We ran r²SCAN and r²SCAN+rVV10 on orthorhombic PdK2Se2 (Immm) and found that its ε_∞ is 5.92, its ionic dielectric constant ε_ion is 3.12, its refraction index is 2.43, its refractive index anisotropy (Δn) is 1.091, its sub-bandgap reflectance is 0.174 and its electronic contribution to the polarizability is 19.6 Å³ per formula unit.
We ran r²SCAN on trigonal Ca2BaO3 (P-3m1) and found that its ε_∞ is 3.77, its ionic dielectric constant ε_ion is 19.0, its refraction index is 1.94, its refractive index anisotropy (Δn) is 0.000, its sub-bandgap reflectance is 0.102 and its electronic contribution to the polarizability is 11.0 Å³ per formula unit.
We ran HSE06 on NiV2O6 (P-1) and found that its ε_∞ is 5.03, its refraction index is 2.24, its refractive index anisotropy (Δn) is 0.176, its sub-bandgap reflectance is 0.147 and its electronic contribution to the polarizability is 13.4 Å³ per formula unit.
When monoclinic TaMgLaSrO6 (Pc) is calculated with HSE06, the ε_∞ is 3.96, the refraction index is 1.99, the refractive index anisotropy (Δn) is 0.023, the sub-bandgap reflectance is 0.110 and the electronic contribution to the polarizability is 15.1 Å³ per formula unit.
When trigonal Pb3Zn3TeO14P2 (P321) is calculated with HSE06, the ε_∞ is 3.53, the refraction index is 1.88, the refractive index anisotropy (Δn) is 0.020, the sub-bandgap reflectance is 0.093 and the electronic contribution to the polarizability is 34.7 Å³ per formula unit. Experimentally, Pb3Zn3TeO14P2 (kuksite, Cmmm) has a refractive index of 1.981 (at 589 nm, greatest principal value).
When monoclinic Sn2Zn2SbP3 (C2) is calculated with r²SCAN and r²SCAN+rVV10, the ε_∞ is 12.3, the ionic dielectric constant ε_ion is 2.13, the refraction index is 3.51, the refractive index anisotropy (Δn) is 0.199, the sub-bandgap reflectance is 0.310 and the electronic contribution to the polarizability is 36.7 Å³ per formula unit.
When Ba3ZnO4 (R-3c) is calculated with HSE06, the ε_∞ is 3.73, the refraction index is 1.93, the refractive index anisotropy (Δn) is 0.036, the sub-bandgap reflectance is 0.101 and the electronic contribution to the polarizability is 17.0 Å³ per formula unit.
When monoclinic manganese(II) arsenate (P2_1/c) is calculated with HSE06, the ε_∞ is 3.19, the refraction index is 1.79, the refractive index anisotropy (Δn) is 0.038, the sub-bandgap reflectance is 0.080 and the electronic contribution to the polarizability is 17.1 Å³ per formula unit.